Calculated properties

Crystal  Symmetry  Case  Theory  Remark  Result
KCuCl2 (potassium copper chloride)  -  thin film exposing the (11-20) face, ca. 10 Å thick, in the ordered crystal's own setting, outermost K sites occupied by Cs  DFT (r2SCAN)  -  CBM depth below vacuum 1.54 eV
CdZn6Te7  R3m  -  r2SCAN+D4  -  formation energy from the elements -0.54 eV per atom
SrCa3Zn2  P4mm  (110) surface, 7.9 Å film  DFT (r2SCAN)  doubtful  average DOS within approximately ±0.2 eV of the Fermi level 0.876 states/eV per atom
monoclinic HfZr5P2As2  Cm  -  DFT (r2SCAN)  -  crystal density 6.986 g/cm^3; mean nearest-neighbour (NN) spacing 2.597 Å; cell length a 12.23 Å; lattice parameter b 3.613 Å; c 9.105 Å; angle β between the conventional lattice vectors a and c 90.37 °
orthorhombic CaTi2IrO8 (calcium titanium iridium oxide)  Cmmm  neutral Ir antisite on the Ti site, 24-atom simulation cell, with respect to the elemental phases  OFR2  doubtful: it includes the strain energy of another functional's geometry  formation energy 6.63 eV
monoclinic GaAl3P2Sb2  Cm  Sn at the Sb position (site 2 of 2), 1 out of 12  DFT (r2SCAN)  doubtful  theoretical largest eigenvalue gap in the neighborhood of the Fermi level 0.510 eV
perovskite calcium metaplumbate(001) slab  -  5.7 Å thick film  DFT (r2SCAN)  -  ionisation energy 5.56 eV
hexagonal LaPt3Al2 intermetallic  P6/mmm  neutral La vacancy, 36-atom simulation cell, with respect to the elemental phases  MACE-MPA-0 (machine-learned potential)  -  formation energy 2.60 eV
Cs3Rb2AuBiSb  R3m  -  DFT (r2SCAN)  -  V/N 44.5 Å^3/atom
tetragonal Cs2AlHF4  P4/mmm  -  hybrid DFT (HSE06)  -  crystal density 3.650 g/cm^3; mean nearest-neighbour (NN) spacing 2.129 Å; cell length a 6.654 Å; c 3.800 Å; average distance between each F atom and its closest neighbour 1.796 Å; average distance between each H atom and its closest neighbour 1.900 Å
trigonal Y2ZrN3 (yttrium zirconium nitride)  P-3m1  (10-10)-oriented surface, 5.8 Å thick film  hybrid DFT (HSE06)  -  work function 3.30 eV
hexagonal CaScB4 (calcium scandium boride)  P6/mmm  (11-20)-oriented surface, 7.9 Å thick film  DFT (r2SCAN)  -  mean nearest-neighbour (NN) spacing 1.992 Å; separation of the film's two opposite outermost atomic planes 7.102 Å; minimum distance between any two atoms 1.594 Å